Calculated properties

| crystal | space group | system | theory | length of the defect's C-P bond [Å] |
|---|---|---|---|---|
| β-Si3N4 | P63/m | P–C defect pair (P_Si–C_N), C1 geometry, q = 0 | PBEsol at r2SCAN's lattice | 1.664 |